Simulation summary

compound & space group & system & functional & remark & result & lab value \\
\hline
MnFe8Ni3 & Pmmm, #47 & 2.5 GPa & DFT-r2SCAN & - & longest distance from Ni to its first shell of neighbours 2.482 Å; change in volume -1.388 % & - \\
LaY2Co2B2N3 & I4/mmm, #139 & - & PET-OMat-S (machine-learned potential) & - & volume 12.8 Å³ per atom & - \\
BaNa2GeSSe3 & Cmm2, #35 & - & PET-OMAD-S (machine-learned potential) & - & shear modulus (Hill average) 14.71 GPa; Young's modulus (Hill average) 36.53 GPa; highest zone-centre vibration of the computed cell 359.8 cm⁻¹; energy relative to the Cm order 1.075 meV/atom; Poisson's ratio (Hill average) 0.242; longitudinal speed of sound in a polycrystal 3.191 km/s & - \\
CsRhSe2 & R-3m, #166 & - & MACE-MPA-0 (machine-learned potential) & - & volume 26.1 Å³ per atom & - \\
Fe5Ni3 & I4/mmm, #139 & - & BLYP & - & density of states within about 0.2 eV of the Fermi level 1.320 states/eV per atom; spin polarisation near the Fermi level -77.21 %; largest spin moment on one atom 2.666 μB & - \\
TiAgF6 & Fm-3m & on the lattice of HfAgF6 & DFT-PBEsol & - & density of states within about 0.2 eV of the Fermi level 0.695 states/eV per atom & - \\
Pt4S & P-421c & - & DFT-PBEsol & doubtful: the average over energy may be far from the value at the Fermi level itself, and can even change the other way & density of states within about 0.2 eV of the Fermi level 0.506 states/eV per atom & - \\
NaCl-type InP & - & 1 GPa & vdW-DF3-opt2 & - & bulk modulus 81 GPa & InP (6-coordinate, Fm-3m): bulk modulus = 130 GPa (high-pressure phase) \\
Fe3Mn2 & I4/mmm, #139 & - & MEAM (force field) & - & lowest optical phonon at the zone centre (negative if imaginary) 157.3 cm⁻¹ & - \\
C4F6 & R-3m & +2% biaxial strain in the (0001) plane & r²SCAN+D3(BJ) & without LO-TO splitting & highest zone-center phonon 2386 cm⁻¹ & - \\
ZrNbV2N4 & P4/mmm, #123 & - & DFT-PBEsol & - & formation energy -1.30 eV per atom & - \\
FePd4Mn4 & C2/m, #12 & - & DFT-r2SCAN & not the ground state; doubtful: it relaxed to a cell whose proportions differ from the given one's by over 8% & density of states within about 0.2 eV of the Fermi level 0.427 states/eV per atom; spin polarisation near the Fermi level -30.17 %; largest spin moment on one atom 4.185 μB & - \\
K7AgO4 & Imm2, #44 & - & DFT-r2SCAN & - & calculated band gap 0.71 eV & - \\
HfZrTi2Si8 & Pm, #6 & biaxially strained by +0.8% in the (100) plane & SevenNet-l3i5 (machine-learned potential) & - & volume 15.6 Å³ per atom & - \\
VNi2Si3 & Fmmm & - & DFT-PBEsol & - & volume 13.2 Å³ per atom & - \\
TaTiNb4Ge4 & P4/m & +2.25% biaxial strain in the (110) plane & PET-MAD-S 1.6 (machine-learned potential) & - & energy relative to the unstrained cell 14.72 meV/atom; mean in-plane stress, positive in tension 6.172 GPa & - \\
CdSnO3 & R-3, #148 & R-3 ordering, 62% unlike pairs & DFT (LDA) & doubtful: it includes the strain energy of another functional's geometry & formation energy -1.61 eV per atom & - \\
LaMnGe & Pmmn & spins up-down-up-down & DFT-HSE06 & - & magnetic moment 0.00 μB per atom & - \\
Co2PdSiO4 & Fmm2 & - & mBEEF & - & largest spin moment on one atom 2.522 μB & - \\
NbCu3 & Pm-3m & - & MGGAC & doubtful & largest spin moment on one atom 0.012 μB & - \\
Pb4Po3Te & Pm-3m, #221 & - & DFT-r2SCAN & - & Poisson's ratio (Hill average) 0.248; longitudinal speed of sound in a polycrystal 2.846 km/s; transverse speed of sound in a polycrystal 1.648 km/s; elastic Debye temperature 164.1 K & - \\
UCo4Pb & F-43m, #216 & - & DFT-PBEsol & - & density 13.67 g/cm³; mean distance to the nearest neighbour 2.569 Å; lattice constant a 6.917 Å; mean distance from the Pb site to its 16 nearest neighbours 2.897 Å & - \\
Fr2NiH4 & I4/mmm, #139 & with the lattice vectors of Fr2PtH4 & DFT-PBEsol & doubtful & hole mass (harmonic mean over directions) 6.798 m_e & - \\
LiIn5S4Se4 & P-42m, #111 & - & GW (G0W0 from HSE06) & - & calculated smallest direct gap 2.509 eV & - \\
Ba4Mg3Cu & P4/mmm, #123 & - & DFT-HSE06 & without LO-TO splitting & highest zone-center phonon 157 cm⁻¹ & - \\
Fr2CuF5 & P4/mmm, #123 & - & mBEEF & - & magnetic moment 0.23 μB per atom & - \\
Mo2CoNiSi2 & F-43m, #216 & - & PET-OMat-S (machine-learned potential) & - & lowest optical phonon at the zone centre (negative if imaginary) 66.22 cm⁻¹ & - \\
WRu8 & I4/mmm & - & MACE-MPA-0 (machine-learned potential) & without LO-TO splitting & highest zone-center phonon 182 cm⁻¹ & - \\
LuCu6N8 & Fm-3m, #225 & - & optB86b-vdW & doubtful: it includes the strain energy of another functional's geometry & formation energy 0.59 eV per atom & - \\
InRhF6 & R-3, #148 & - & PET-MAD-S 1.6 (machine-learned potential) & - & shear modulus (Hill average) 27.36 GPa; Young's modulus (Hill average) 68.35 GPa; elastic constant C11 70.83 GPa; elastic constant C12 14.76 GPa; elastic constant C13 41.83 GPa; elastic constant C33 93.34 GPa & - \\
C3H3ClN2O3 & P21/m, #11 & - & r²SCAN+D4 & - & electron effective mass 4.16 electron masses & - \\
K2AgMnBr6 & C2/m, #12 & ferromagnetic & DFT-HSE06 & - & calculated band gap 0.00 eV & - \\